{"compound": "single adsorbed Al atom on Al(111) surface-alloyed with Ga to 25% of the top layer", "method": "r2SCAN+rVV10", "remark": "the added element's arrangement is assumed", "distance to the closest Al atom at the transition state for the easiest surface hop [Å]": 2.60, "h_TS of the easiest hop (zero at the clean surface's outermost atom) [Å]": 1.93, "magnitude of the adatom's Hirshfeld magnetic moment (spin only) at the easiest hop's transition state [μB]": 0.00}